Simulation summary

crystal	symmetry	system	theory	remark	result
Al2O3	No. 148	Cd_Al (site 2 of 3), 1-in-16 replacement	GGA-PBEsol	-	total magnetization of the cell 1 μ_B; largest atomic spin magnetic moment 0.105 μ_B
WMoS2Se2	-	Cl_Se in a sheet, with 12.5% chlorine and +2.25% equibiaxial strain in the sheet plane	HSE	doubtful	total magnetization of the cell 1 μ_B; largest atomic spin magnetic moment 0.391 μ_B
Ge3Si3N8	No. 6	Al_Ge (site 3 of 3), with 16.7% aluminum	RPBE+D3	doubtful: the moment doesn't fit the electron count, so bands are partly filled on this k-mesh	total magnetization of the cell 0.709 μ_B; largest atomic spin magnetic moment 0.089 μ_B
rutile NiF2	-	V_Ni^×, cell size N_atoms = 24	GGA-PBEsol	doubtful: the moment doesn't fit the electron count, so bands are partly filled on this k-mesh	total magnetization of the cell 2.298 μ_B; largest atomic spin magnetic moment 1.632 μ_B
Pb2AlNbO6	No. 123	V_O^× (next to 2 Al), cell size N_atoms = 30	PW91	doubtful	total magnetization of the cell 0.339 μ_B; largest atomic spin magnetic moment 0.037 μ_B
W3MoO12	P4mm	neutral W vacancy (site 1 of 3), 32-atom cell	PW91	doubtful: the moment doesn't fit the electron count, so bands are partly filled on this k-mesh	total magnetization of the cell 5.779 μ_B; largest atomic spin magnetic moment 1.504 μ_B
HgSO4	-	Ga_Hg in a sheet, 1-in-4 replacement	GGA-PBE	-	total magnetization of the cell 1 μ_B
InAlPSb	No. 156	V_P^×, cell size N_atoms = 36	vdW-DF-cx	doubtful	total magnetization of the cell 0.160 μ_B; largest atomic spin magnetic moment 0.021 μ_B
ferroelectric LiTaO3	No. 161	Ta_Li^×, cell size N_atoms = 40	optB88-vdW	-	total magnetization of the cell 1.999 μ_B; largest atomic spin magnetic moment 0.688 μ_B
GaAlPSb	P3m1	Cd substituting for Al, 11.1% Cd	r2SCANh	-	total magnetization of the cell 2.998 μ_B; largest atomic spin magnetic moment 0.170 μ_B
SnGeO4	Pc	Al substituting for Ge, 1 in 4	RPBE	-	total magnetization of the cell 1 μ_B; largest atomic spin magnetic moment 0.450 μ_B
SnSi2O6	No. 5	P_O (site 2 of 3), 1-in-24 replacement	GGA-PBEsol	-	total magnetization of the cell 1 μ_B; largest atomic spin magnetic moment 0.374 μ_B
LaZnPO	No. 129	V_P^×, -2.4% biaxial epitaxial strain on (001) (ordered-phase indexing), 32-atom simulation cell	GGA-PBE	doubtful: the moment doesn't fit the electron count, so bands are partly filled on this k-mesh	total magnetization of the cell 0.784 μ_B; largest atomic spin magnetic moment 0.042 μ_B
CdZnSe2	No. 26	V_Cd^×, cell size N_atoms = 32	GGA-PBE	doubtful: the moment doesn't fit the electron count, so bands are partly filled on this k-mesh	total magnetization of the cell 1.245 μ_B; largest atomic spin magnetic moment 0.134 μ_B
Li5TaO5	No. 12	F_O (site 2 of 3), with 20% fluorine	r²SCAN	doubtful	total magnetization of the cell 1 μ_B
MgCd2S2Se	No. 8	V_Mg^×, -2.4% biaxial epitaxial strain on (11-20) (ordered-phase indexing), 24-atom simulation cell	GGA-PBEsol	doubtful: the moment doesn't fit the electron count, so bands are partly filled on this k-mesh	total magnetization of the cell 0.907 μ_B; largest atomic spin magnetic moment 0.138 μ_B
Li6SbBi	No. 166	Mg_Li (next to 1 Bi, 10 Li and 3 Sb), in-plane biaxial strain of -0.5%, (0001) orientation (pseudocubic {111}), 1-in-24 substitution	HSE	doubtful	total magnetization of the cell 0.250 μ_B; largest atomic spin magnetic moment 0.013 μ_B
LiCa3MgB3N6	R-3m	O substituting for N, 1 in 12	mBJ	-	total magnetization of the cell 1 μ_B; largest atomic spin magnetic moment 0.194 μ_B
YInAlN3	No. 156	C_N (next to 3 Al and 3 Y), 1-in-12 replacement	GGA-PBE	doubtful	total magnetization of the cell 0.989 μ_B
Ga4P3As	No. 166	V_Ga^× (next to 1 Ga and 3 P), cell size N_atoms = 32	TASK	doubtful: the moment doesn't fit the electron count, so bands are partly filled on this k-mesh	total magnetization of the cell 0.556 μ_B; largest atomic spin magnetic moment 0.065 μ_B
WMoO4	No. 187	V_Mo^×, cell size N_atoms = 24	LDA	-	total magnetization of the cell 0.000 μ_B; largest atomic spin magnetic moment 0.000 μ_B
Cd4Zn2S3Se3	P3m1	Br substituting for S (next to 1 Cd and 3 Zn), 1 in 9	PBE+D4	doubtful	total magnetization of the cell 0.000 μ_B; largest atomic spin magnetic moment 0.000 μ_B
Mg4AsBr3Cl2	No. 157	V_Mg^× (next to 2 As and 3 Br), cell size N_atoms = 30	r2SCAN+rVV10	-	total magnetization of the cell 2 μ_B; largest atomic spin magnetic moment 0.363 μ_B
In2Ga2S3Se	No. 156	V_In^× (next to 1 Ga and 3 S), cell size N_atoms = 32	vdW-DF-cx	doubtful	total magnetization of the cell 0.343 μ_B; largest atomic spin magnetic moment 0.102 μ_B